Computed values

Crystal; Space group; Case; Method; Remark; Result; measured
MgCd5S3Se3; P3m1; -; CAM-B3LYP; -; calculated band gap E_g 4.46 eV; -
Hf2 Si2 Ti1 Zr1; Fmm2; -; PBEsol; -; "polycrystalline longitudinal sound velocity 5.634 km/s; v_t (polycrystal) 3.375 km/s; elastic Debye temperature θ_D 427.0 K"; -
Nb2S3O; Pm; -; r2SCAN+D3(BJ); -; E_form -1.56 eV per atom; -
zincblende ZnS; F4̄3m; (111) in-plane biaxial strain of +1%; PBEsol on HSE06 bands + SOC; -; "orientation-averaged electron mobility at 300 K 422.3 cm2/V·s; mean mobility of electrons parallel to the strained plane at T = 300 K 427.1 cm2/V·s; μ_e,⊥(300 K) along the strain-plane normal 412.6 cm2/V·s; directionally averaged hole mobility at 300 K 55.33 cm2/V·s; hole mobility at 300 K averaged over directions in the strained plane 29.10 cm2/V·s; μ_h (300 K, perpendicular to the strained plane) 107.8 cm2/V·s"; "unstrained ZnS (cubic, F-43m): electron mobility = 165 cm²/(V s) (300 K); unstrained ZnS (β, zincblende, F-43m): hole mobility = 10 cm²/(V s)"
Au3Zn; P-6m2; -; PBEsol; -; elastic Debye temperature θ_D 171.4 K; -
Ge1 In4 S2 Si1 Te4; Amm2; -; r2SCAN; doubtful: it includes the strain energy of another functional's geometry; ΔH_mix relative to In₂GeSTe₂ (I4mm) and In₂SiSTe₂ (I4mm) 13.66 meV atom⁻¹; -
Al1 Ga1 Na2 S4; I4̄; -; r2SCAN; -; E_form -1.30 eV per atom; -
La1 Si3 Zr1; P6₃/mmc; with the lattice vectors of LaTaSi₃; HSE06; -; calculated band gap E_g 0.00 eV; -